crystal  space group  system  method  result
La-Gd-Ni-Ga compound LaGdNi4Ga2  No. 187  -  PBEsol  near-Fermi-level density of states (DOS, window half-width ≈ 0.2 eV) 0.641 states/eV per atom; electron spin polarization in an energy window around EF 0.58 %; polycrystalline shear modulus in the Voigt-Reuss-Hill approximation 38.06 GPa; Young's modulus E in the Hill approximation 100.5 GPa; stiffness matrix element C11 187.1 GPa; stiffness matrix element C12 84.09 GPa
2H-TaSe2  -  under uniaxial strain of -3% in the [11-20] direction, other dimensions fixed  HSE06+D3(BJ)  near-Fermi-level density of states (DOS, window half-width ≈ 0.2 eV) 0.631 states/eV per atom
ZnNi5  Cmmm  -3% uniaxial strain along [100]  PBEsol  maximum first-shell Ni–neighbour separation r_max 2.524 Å; mean lateral strain ε_lat 1.226 %
GeClF3  No. 36  external pressure of 3 GPa  r2SCAN+D3(BJ)  computed minimum direct band gap 5.060 eV